Calculations on the (101) symmetric tilt grain boundary about the [010] axis in θ-CuAl<sub>2</sub>, with Mo replacing Cu (1.08 at/nm² of solute) with r²SCAN (remark: a lower structure of the clean boundary exists) yield a closest Mo-Al approach of 2.52 Å, a closest Mo-Cu approach of 3.00 Å and an extra boundary-normal displacement of the grains compared with the clean boundary (positive = expansion) of 0.12 Å.
With r²SCAN, we obtain for Mo substituting for Sc at the Σ5 (210)[001] symmetric tilt grain boundary in L12 Al<sub>3</sub>Sc (0.89 at/nm² of solute) a closest Mo-Al approach of 2.65 Å and an extra boundary-normal displacement of the grains compared with the clean boundary (positive = expansion) of 0.02 Å.